Computed values

SevenNet-l3i5 (machine-learned potential) run on trigonal CaLa2Te3 (P-3m1) finished: formation energy from the elements = -1.60 eV per atom
r2SCAN+D3(BJ) run on rhombohedral Te2Se (R3m), at 0.5 GPa finished: computed bandgap energy = 0.57 eV
GGA-PBEsol run on tetragonal V2Pt3Zn (P4/mmm), under uniaxial strain of +1.5% in the [001] direction (remark: without LO-TO splitting) finished: highest Γ-point phonon frequency = 306 cm^-1
r²SCAN run on tetragonal Mg4ZnSe5 (I4/m) finished: formation energy from the elements = -1.27 eV per atom
HSE run on monoclinic SrZrSi2O7 (C2), +1% isotropic strain within the (001) plane finished: computed direct gap E_g,dir = 6.457 eV
HSE run on trigonal BaMg2P2O8 (P-3) finished: formation energy from the elements = -2.91 eV per atom
GGA-PBEsol run on rhombohedral Al4P3As (R3m) (remark: without LO-TO splitting) finished: highest Γ-point phonon frequency = 454 cm^-1
HSE run on trigonal Rh3NiGa2 (P-3m1), +2.25% [0001]/[11-20] shear strain finished: magnetic moment per atom = 0.31 Bohr magnetons per atom
GGA-PBEsol run on trigonal BaMg2N2 (P-3m1), at 6 GPa finished: frequency of the lowest Γ-point optical mode (negative values denote imaginary frequencies) = 85.25 cm^-1, average κ_L at 300 K = 7.932 W/(m K), 300 K lattice thermal conductivity (LTC) transverse to the c axis = 9.449 W/(m K), c-axis component of the lattice thermal conductivity tensor at 300 K = 4.899 W/(m K), directionally averaged lattice thermal conductivity at 300 K without isotope scattering = 8.070 W/(m K)
HSE run on trigonal Ga4N3P (P3m1) finished: cell volume per atom = 13.3 Å³ per atom
LDA run on cubic ScPtCoIn (F-43m) finished: formation energy from the elements = -0.63 eV per atom
HSE run on TaCo2Ga (I4/mmm) finished: magnetic moment per atom = 0.50 Bohr magnetons per atom
vdW-DF2 run on AlB2-type YB2 (P6/mmm) finished: average DOS within approximately ±0.4 eV of the Fermi level = 0.336 states/eV per atom, Drude plasma energy ħω_p averaged over directions = 4.956 eV, intraband plasma frequency ω_p (E ∥ ab) = 5.072 eV, c-axis Drude plasma frequency = 4.714 eV, directionally averaged resistivity–mean free path product = 12.29 10⁻¹⁶ Ω m², resistivity–mean free path product in the basal plane = 11.43 10⁻¹⁶ Ω m²
HSE run on orthorhombic V2Ni (Fmmm), +1% isotropic strain within the (010) plane finished: average DOS within approximately ±0.2 eV of the Fermi level = 0.692 states/eV per atom, mean Fermi speed = 4.461 10⁵ m/s, strain energy = 2.472 meV atom⁻¹, average in-plane stress (σ_xx + σ_yy)/2 (tensile > 0) = 3.207 GPa
AK13 run on cubic TaIrGe (F-43m) finished: average high-frequency dielectric constant = 17.30, static refractive index n(0) averaged over directions = 4.160, birefringence n_∥ − n_⊥ relative to the optic axis = 0.000
MACE-MPA-0+D3(BJ) (machine-learned potential) run on BaSrSc2Te6 (Cm) (remark: doubtful: it relaxed to a cell whose proportions differ from the given one's by over 8%) finished: formation energy from the elements = -1.19 eV per atom
r²SCAN run on cubic La3AlO (Pm-3m), +2.25% [110]/[001] shear strain finished: average DOS within approximately ±0.2 eV of the Fermi level = 0.594 states/eV per atom, strain energy = 1.325 meV atom⁻¹, tangential stress = 0.781 GPa
BEEF-vdW run on TiAl3 (Pmmm) finished: cell volume per atom = 16.2 Å³ per atom
r²SCAN run on Hf4Te3Se (C2) finished: formation energy from the elements = -0.84 eV per atom
GGA-PBEsol run on tetragonal BeMgSn2As4 (I-4) (remark: doubtful) finished: average κ_L at 300 K = 11.89 W/(m K), 300 K lattice thermal conductivity (LTC) transverse to the c axis = 12.00 W/(m K), c-axis component of the lattice thermal conductivity tensor at 300 K = 11.68 W/(m K), directionally averaged lattice thermal conductivity at 300 K without isotope scattering = 12.20 W/(m K)
r²SCAN run on rhombohedral CsNa2As (R3m), using the CsNa2P cell parameters finished: computed bandgap energy = 0.26 eV
GLLB-SC run on Zn6S2TeSe3 (P1) finished: computed bandgap energy = 2.36 eV
PBE0 run on monoclinic ScInAl2N4 (Cm) finished: computed direct gap E_g,dir = 4.158 eV
PET-OMAD-S (machine-learned potential) run on tetragonal Zr2Ti2SnSb (I4mm) finished: cell volume per atom = 20.1 Å³ per atom
r²SCAN run on rhombohedral vanadium(III) sulfide (V2S3) (R-3c), at 4 GPa finished: cell volume per atom = 15.1 Å³ per atom
HSE06+D3(BJ) run on CuBr3 (C2/m) finished: frequency of the lowest Γ-point optical mode (negative values denote imaginary frequencies) = -101.5 cm^-1
r2SCAN+D3(BJ)-ATM run on rhombohedral Ga3AlP2As2 (R3m), +3% isotropic strain within the (11-20) plane finished: strain energy = 20.80 meV atom⁻¹, average in-plane stress (σ_xx + σ_yy)/2 (tensile > 0) = 5.017 GPa
r²SCAN run on bcc tantalum finished: cell parameter a = 3.307 Å, mass density = 16.61 g/cm³, average nearest-neighbor distance = 2.864 Å, shortest Ta–X distance (X in the first shell) = 2.864 Å, first-shell Ta bond distance (max.) = 2.864 Å; vs measured: a = 3.303 Å (cubic), density = 16.6 g/cm³ (bulk)
PBEsol+DMFT run on trigonal TiSi3C4 (P3m1), at 7.5 GPa finished: long-time d-shell moment in the paramagnet (maximum over sites) = 0.021 μB, max. d-shell μ_inst = 1.474 μB
GGA-PBEsol run on monoclinic FeCo3Ni2 (P2/m) finished: longitudinal wave speed c_L in a polycrystal = 6.317 km/s, transverse sound velocity v_t of the polycrystalline aggregate = 3.351 km/s, Debye temperature derived from elastic moduli = 508.6 K
r²SCAN run on tetragonal AgCuCdPbSe4 (I-4) finished: cell volume per atom = 27.0 Å³ per atom
optB88-vdW run on monoclinic Cs2TlGaSe6 (Cm) (remark: doubtful: it includes the strain energy of another functional's geometry) finished: formation energy from the elements = -0.53 eV per atom